Calculated properties

Ag2 Sr1 Te2 in P-3m1, trigonal, mobile holes (h⁺)
functional: r2SCAN with spin–orbit coupling
Seebeck coefficient at 300 K (doping 1e+18 per cm³): 374 μV/K
Seebeck coefficient at 300 K (doping 1e+19 per cm³): 203 μV/K
Seebeck coefficient at 300 K (doping 1e+20 per cm³): 107 μV/K
Seebeck coefficient at 300 K (doping 1e+21 per cm³): 30 μV/K

inverse perovskite Rb3AuO, mobile holes (h⁺)
functional: HSE06 with spin–orbit coupling
Seebeck coefficient at 300 K (doping 1e+18 per cm³): 733 μV/K
Seebeck coefficient at 300 K (doping 1e+19 per cm³): 535 μV/K
Seebeck coefficient at 300 K (doping 1e+20 per cm³): 339 μV/K
Seebeck coefficient at 300 K (doping 1e+21 per cm³): 162 μV/K

O8 Sr1 V2 Zr1 in C2/m, monoclinic, mobile holes (h⁺)
functional: HSE06 with spin–orbit coupling
Seebeck coefficient at 300 K (doping 1e+18 per cm³): 626 μV/K
Seebeck coefficient at 300 K (doping 1e+19 per cm³): 428 μV/K
Seebeck coefficient at 300 K (doping 1e+20 per cm³): 236 μV/K
Seebeck coefficient at 300 K (doping 1e+21 per cm³): 90 μV/K

Pt1 Se2 in R-3m, rhombohedral, n-type conduction
functional: HSE06 with spin–orbit coupling
Seebeck coefficient at 300 K (doping 1e+18 per cm³): -566 μV/K
Seebeck coefficient at 300 K (doping 1e+19 per cm³): -369 μV/K
Seebeck coefficient at 300 K (doping 1e+20 per cm³): -187 μV/K
Seebeck coefficient at 300 K (doping 1e+21 per cm³): -58 μV/K